{"formula": "Ni3Li5N3", "sg": "P-62m", "case": "wavelength: 633, thickness: 10", "xc": "DFT-PBE", "CIELAB b*": 2, "CIE 1976 a,b chroma": 2, "solar-weighted absorptance of a planar surface [%]": 54, "visible light transmittance of a film 10 nm thick [%]": 63, "width of the spectral range with hyperbolic behavior [eV]": 0.73, "variation of reflectance R with polarisation at 633 nm [points]": 61}
{"formula": "SnCd3Na", "sg": "I4/mmm", "case": "wavelength: 1550, thickness: 10", "xc": "DFT-r2SCAN", "CIELAB b*": -2, "CIE 1976 a,b chroma": 2, "solar-weighted absorptance of a planar surface [%]": 34, "visible light transmittance of a film 10 nm thick [%]": 15, "width of the spectral range with hyperbolic behavior [eV]": 0.00, "variation of reflectance R with polarisation at 1550 nm [points]": 18}
{"formula": "Mo3CsS3", "sg": "P63/m", "case": "wavelength: 633, thickness: 10", "xc": "DFT-PBE", "CIELAB b*": -5, "CIE 1976 a,b chroma": 7, "solar-weighted absorptance of a planar surface [%]": 64, "visible light transmittance of a film 10 nm thick [%]": 33, "width of the spectral range with hyperbolic behavior [eV]": 0.40, "variation of reflectance R with polarisation at 633 nm [points]": 16}
{"formula": "Th3C2Te", "sg": "P-3m1", "case": "wavelength: 633, thickness: 10", "xc": "DFT-PBEsol", "CIELAB b*": -1, "CIE 1976 a,b chroma": 4, "solar-weighted absorptance of a planar surface [%]": 55, "visible light transmittance of a film 10 nm thick [%]": 34, "width of the spectral range with hyperbolic behavior [eV]": 0.42, "variation of reflectance R with polarisation at 633 nm [points]": 1}
{"formula": "SnLiSb", "sg": "F-43m", "case": "wavelength: 300, thickness: 10", "xc": "DFT-PBEsol", "CIELAB b*": 2, "CIE 1976 a,b chroma": 2, "solar-weighted absorptance of a planar surface [%]": 10, "daylight transmission through a film of thickness 10 nm [%]": 25, "width of the spectral range with hyperbolic behavior [eV]": 0.00}
{"formula": "Al3Cu6Sr2Ba", "sg": "P-3m1", "case": "wavelength: 555, thickness: 10", "xc": "DFT-PBEsol", "CIELAB b*": 22, "CIE 1976 a,b chroma": 23, "solar-weighted absorptance of a planar surface [%]": 34, "visible light transmittance of a film 10 nm thick [%]": 52, "width of the spectral range with hyperbolic behavior [eV]": 0.00, "variation of reflectance R with polarisation at 555 nm [points]": 39}
{"formula": "AlCuLi", "sg": "P63/mmc", "case": "wavelength: 250, thickness: 10", "xc": "DFT-PBEsol", "CIELAB b*": -5, "CIE 1976 a,b chroma": 7, "solar-weighted absorptance of a planar surface [%]": 25, "visible light transmittance of a film 10 nm thick [%]": 31, "width of the spectral range with hyperbolic behavior [eV]": 0.00, "variation of reflectance R with polarisation at 250 nm [points]": 2}
{"formula": "CdSrC4", "sg": "Fmmm", "case": "wavelength: 450, thickness: 10", "xc": "DFT-r2SCAN", "CIELAB b*": 9, "CIE 1976 a,b chroma": 9, "solar-weighted absorptance of a planar surface [%]": 45, "visible light transmittance of a film 10 nm thick [%]": 54, "width of the spectral range with hyperbolic behavior [eV]": 0.36, "variation of reflectance R with polarisation at 450 nm [points]": 29}